Simulation summary

TaC in P63mc by revPBE → DOS within ~0.4 eV of E_F 0.421 states/eV per atom
ReFe3 in P63/mmc by r²SCAN+rVV10 → DOS within ~0.4 eV of E_F 0.885 states/eV per atom
TiNbC2 in P2/m by DFT (PBE) → DOS within ~0.4 eV of E_F 0.309 states/eV per atom
A15 Nb3Ga by DFT (PBE) → DOS within ~0.4 eV of E_F 1.251 states/eV per atom
Bi2RuFeO6 in R3 by AM05 (remark: not the ground state) → DOS within ~0.4 eV of E_F 0.626 states/eV per atom, spin polarisation in the vicinity of the Fermi level -29.86 %, maximum local spin moment 3.702 Bohr magnetons
D024 HfPt3 by DFT (PBEsol) → DOS within ~0.4 eV of E_F 0.204 states/eV per atom
CrPtSe4 in P-3m1 by vdW-DF2 → DOS within ~0.4 eV of E_F 0.352 states/eV per atom, spin polarisation in the vicinity of the Fermi level 46.26 %, maximum local spin moment 2.747 Bohr magnetons
Mn4N in Pm-3m, O_N center, 25% O-doped by r2SCAN meta-GGA → DOS within ~0.4 eV of E_F 0.704 states/eV per atom, spin polarisation in the vicinity of the Fermi level -58.84 %, M_tot per cell 56.44 Bohr magnetons, maximum local spin moment 3.905 Bohr magnetons
Fe3Al in Fm-3m by r2SCAN meta-GGA → DOS within ~0.4 eV of E_F 0.767 states/eV per atom, spin polarisation in the vicinity of the Fermi level -53.72 %, maximum local spin moment 2.503 Bohr magnetons; vs observed: ordered moment = 2.14 μB (for Fe, Fe I site)
Hf2Ti2CN in Pm by TPSS → DOS within ~0.4 eV of E_F 0.552 states/eV per atom
SrCuSb in P63/mmc, neutral Cu_i center, 24 atoms per supercell by WC (remark: doubtful) → DOS within ~0.4 eV of E_F 0.206 states/eV per atom
ordered W0.375Mo0.625N in P3m1, O_N center (site 5 of 8), 12.5% O-doped by DFT (PBE) → DOS within ~0.4 eV of E_F 0.474 states/eV per atom
TiSn2NbS8 in P3m1, In_Sn center (site 2 of 2), 1 out of 6 by DFT-LDA → DOS within ~0.4 eV of E_F 0.352 states/eV per atom
fcc Ir in Fm-3m by DFT (PBEsol) → DOS within ~0.4 eV of E_F 0.865 states/eV per atom
MgAlSi4 in P2/m by DFT (PBEsol) (remark: doubtful) → DOS within ~0.4 eV of E_F 0.243 states/eV per atom, mixing enthalpy with respect to R-3m MgSi2 and R-3m AlSi2 11.62 meV atom⁻¹
SnSb in P63/mmc by DFT (PBEsol) → DOS within ~0.4 eV of E_F 0.480 states/eV per atom